Calculated properties

r2SCAN+rVV10 run on SrSn4Se8 (space group R-3m) finished: interband ε2 (3 eV) = 5.3, interband ε2 (5 eV) = 10
r2SCAN+rVV10 run on RbHgPdCl5 (space group C2/c) finished: nearest neighbours (Pd–Cl) = 2.32 Å, nearest neighbours (Hg–Cl) = 2.42 Å, nearest neighbours (Rb–Cl) = 3.27 Å